Calculated properties

formula & system & functional & remark & ΔG⦵ at 25 °C [kJ mol⁻¹] \\
\hline
aqueous conversion of [Hf(C4H3O6)(H2O)5]⁺ (dodecahedral, singlet, ligand bound by 1 alcohol O and 2 carboxyl O, protonated at alcohol O) to [Hf(C4H3O6)(H2O)4]⁺ (capped octahedral, singlet, ligand bound by 1 alcohol O and 2 carboxyl O, protonated at alcohol O) & balanced by liquid water; ligand, in any protonation state: L-tartrate & LC-ωPBE-D3(BJ)/SMD//B3LYP-D4 with no outer waters & not checked against measurements & -2.0 \\
aqueous conversion of [Ga(C6H15NO3)(H2O)5]³⁺ (octahedral, singlet, ligand bound by 1 alcohol O, protonated at alcohol O ×2 and amine N) to [Ga(C6H16NO3)(OH)(H2O)4]³⁺ (octahedral, singlet, ligand bound by 1 alcohol OH, protonated at alcohol O ×2, amine N and coordinated alcohol O) & balanced by liquid water; ligand, in any protonation state: triethanolamine & ωB97M-V/SMD//B3LYP-D4 with 12 explicit outer waters and a learned potential's vibrations & not checked against measurements; unsure by about 10 kJ/mol & 25.0 \\
the aqueous conversion of [La(C10H12N2O8)(H2O)3]⁻ (roughly capped square antiprismatic, singlet, ligand bound by 2 amine N and 4 carboxyl O) to [La(C10H12N2O8)]⁻ (octahedral, singlet, ligand bound by 2 amine N and 4 carboxyl O) & balanced by liquid water; ligand, in any protonation state: ethylenediaminetetraacetate & ωB97M-V/SMD//B3LYP-D4 with no outer waters & not checked against measurements & -6.9 \\
aqueous conversion of [Y(C4H5O6)(H2O)6]²⁺ (square antiprismatic, singlet, ligand bound by 1 alcohol OH and 1 carboxyl O, protonated at alcohol O, carboxyl O and coordinated alcohol O) to [Y(C4H5O6)(H2O)8]²⁺ (tricapped trigonal prismatic, singlet, ligand bound by 1 carboxyl O, protonated at alcohol O ×2 and carboxyl O) & balanced by liquid water; ligand, in any protonation state: L-tartrate & ωB97M-V/SMD//B3LYP-D4 with 12 explicit outer waters and a learned potential's vibrations & not checked against measurements; unsure by about 10 kJ/mol & 14.0 \\
aqueous conversion of [Ti(C6H13NO3)(OH)2] (distorted octahedral, singlet, ligand bound by 2 alcohol O, 1 alcohol OH and 1 amine N, protonated at coordinated alcohol O) to [Ti(C6H12NO3)(OH)(H2O)] (octahedral, singlet, ligand bound by 3 alcohol O and 1 amine N) & balanced by liquid water; ligand, in any protonation state: triethanolamine & LC-ωPBE-D3(BJ)/SMD//B3LYP-D4 with no outer waters & not checked against measurements & 3.3 \\
aqueous conversion of [Co(HO2)(H2O2)(O2)(H2O)3] (octahedral, quintet, ligand bound by 2 O and 1 OH, protonated at O ×2 and coordinated O) to [Co(HO2)3(H2O)3] (octahedral, singlet, ligand bound by 3 O, protonated at O ×3) & balanced by liquid water; ligand, in any protonation state: peroxide & ωB97M-V/SMD//B3LYP-D4 with 12 explicit outer waters and a learned potential's vibrations & not checked against measurements; unsure by about 10 kJ/mol; a ligand is largely a radical, so the oxidation state is only formal & 16.0 \\
aqueous conversion of [Ce(C4H5NO4)(H2O)6]⁺ (tricapped trigonal prismatic, doublet, ligand bound by 1 amine N and 2 carboxyl O) to [Ce(C4H6NO4)(OH)(H2O)6]⁺ (square antiprismatic, doublet, ligand bound by 1 carboxyl O, protonated at amine N) & balanced by liquid water; ligand, in any protonation state: L-aspartate & LC-ωPBE-D3(BJ)/SMD//B3LYP-D4 with no outer waters & not checked against measurements & 33.9 \\
the aqueous conversion of [TeF3(OH)2]⁻ (distorted square pyramidal, singlet) to [TeOF3]⁻ (seesaw, singlet) & balanced by liquid water & PBE0-D3(BJ)/SMD//B3LYP-D4 with no outer waters & not checked against measurements & 2.5 \\
aqueous conversion of [Ga(C5H10NO2S)(H2O)4]²⁺ (octahedral, singlet, ligand bound by 1 amine N and 1 carboxyl O) to [Ga(C5H11NO2S)(OH)(H2O)4]²⁺ (octahedral, singlet, ligand bound by 1 carboxyl O, protonated at amine N) & balanced by liquid water; ligand, in any protonation state: L-methioninate & PBE0-D3(BJ)/SMD//B3LYP-D4 with no outer waters & not checked against measurements & 12.9 \\
aqueous conversion of [Ga(C8H4O4)(H2O)4]⁺ (octahedral, singlet, ligand bound by 2 carboxyl O) to [Ga(C8H5O4)(OH)(H2O)3]⁺ (trigonal bipyramidal, singlet, ligand bound by 1 carboxyl O, protonated at carboxyl O) & balanced by liquid water; ligand, in any protonation state: phthalate & ωB97M-V/SMD//B3LYP-D4 with no outer waters & not checked against measurements & 14.9 \\
the aqueous conversion of [Pb(C3H2O4)2(H2O)]²⁻ (distorted seesaw, singlet, ligand bound by 3 carboxyl O) to [Pb(C3H2O4)2]²⁻ (seesaw, singlet, ligand bound by 4 carboxyl O) & balanced by liquid water; ligand, in any protonation state: malonate & ωB97M-V/SMD//B3LYP-D4 with no outer waters & not checked against measurements & -12.2 \\
aqueous conversion of [Hg(C6H5N3)(H2O)5]²⁺ (distorted octahedral, singlet, ligand bound by 1 ring N, protonated at ring N) to [Hg(C6H5N3)(H2O)4]²⁺ (square pyramidal, singlet, ligand bound by 1 ring N, protonated at ring N) & balanced by liquid water; ligand, in any protonation state: benzotriazole & PBE0-D3(BJ)/SMD//B3LYP-D4 with no outer waters & not checked against measurements & -4.4 \\
aqueous conversion of [Zn(C2H8N2)3]²⁺ (octahedral, singlet, ligand bound by 6 amine N) to [Zn(C2H8N2)3(H2O)]²⁺ (octahedral, singlet, ligand bound by 5 amine N) & balanced by liquid water; ligand, in any protonation state: ethylenediamine & r²SCAN-D4/SMD//B3LYP-D4 with no outer waters & not checked against measurements & 24.5 \\
aqueous conversion of [Ga(C5H7NO4)(H2O)3]⁺ (octahedral, singlet, ligand bound by 1 amine N and 2 carboxyl O) to [Ga(C5H8NO4)(OH)(H2O)3]⁺ (octahedral, singlet, ligand bound by 1 amine N and 1 carboxyl O, protonated at carboxyl O) & balanced by liquid water; ligand, in any protonation state: L-glutamate & ωB97M-V/SMD//B3LYP-D4 with 12 explicit outer waters and a learned potential's vibrations & not checked against measurements; unsure by about 10 kJ/mol & 8.0 \\
the aqueous conversion of [Ti(C3H2O4)2(OH)(H2O)]⁻ (octahedral, singlet, ligand bound by 4 carboxyl O) to [TiO(C3H2O4)(C3H3O4)]⁻ (square pyramidal, singlet, ligand bound by 4 carboxyl O, protonated at carboxyl O) & balanced by liquid water; ligand, in any protonation state: malonate & ωB97M-V/SMD//B3LYP-D4 with no outer waters & not checked against measurements & 19.3 \\
the aqueous conversion of [TeO2(H3SiO4)(OH)3]²⁻ (octahedral, singlet, ligand bound by 1 O, protonated at O ×3) to [TeO(H2SiO4)(OH)4]²⁻ (octahedral, singlet, ligand bound by 1 O, protonated at O ×2) & balanced by liquid water; ligand, in any protonation state: silicate & ωB97M-V/SMD//B3LYP-D4 with 12 explicit outer waters and a learned potential's vibrations & not checked against measurements; unsure by about 10 kJ/mol & 7.0 \\
the aqueous conversion of [Al(C6H15NO3)(H2O)5]³⁺ (octahedral, singlet, ligand bound by 1 alcohol O, protonated at alcohol O ×2 and amine N) to [Al(C6H16NO3)(OH)(H2O)4]³⁺ (octahedral, singlet, ligand bound by 1 alcohol OH, protonated at alcohol O ×2, amine N and coordinated alcohol O) & balanced by liquid water; ligand, in any protonation state: triethanolamine & LC-ωPBE-D3(BJ)/SMD//B3LYP-D4 with no outer waters & not checked against measurements & 8.5 \\
the aqueous conversion of [Ni(H2O2)(O2)(H2O)4]⁺ (octahedral, quartet, ligand bound by 1 O and 1 OH, protonated at O and coordinated O) to [Ni(H2O2)(O2)(H2O)3]⁺ (square pyramidal, doublet, ligand bound by 1 O and 1 OH, protonated at O and coordinated O) & balanced by liquid water; ligand, in any protonation state: peroxide & LC-ωPBE-D3(BJ)/SMD//B3LYP-D4 with no outer waters & not checked against measurements; a ligand is largely a radical, so the oxidation state is only formal & 47.3 \\
the aqueous conversion of [Ba(OH)(H2O)7]⁺ (dodecahedral, singlet) to [Ba(OH)(H2O)5]⁺ (octahedral, singlet) & balanced by liquid water & PBE0-D3(BJ)/SMD//B3LYP-D4 with no outer waters & not checked against measurements & 10.6 \\
aqueous conversion of [Fe(C2H8N2)2(H2O)2]²⁺ (octahedral, quintet, ligand bound by 4 amine N) to [Fe(C2H8N2)2(H2O)]²⁺ (trigonal bipyramidal, quintet, ligand bound by 4 amine N) & balanced by liquid water; ligand, in any protonation state: ethylenediamine & r²SCAN-D4/SMD//B3LYP-D4 with no outer waters & not checked against measurements & 11.5 \\
the aqueous conversion of [Bi(NO3)(OH)(H2O)5]⁺ (distorted pentagonal bipyramidal, singlet, ligand bound by 1 O) to [Bi(NO3)(OH)(H2O)4]⁺ (pentagonal pyramidal, singlet, ligand bound by 1 O) & balanced by liquid water; ligand, in any protonation state: nitrate & PBE0-D3(BJ)/SMD//B3LYP-D4 with no outer waters & not checked against measurements & -11.4 \\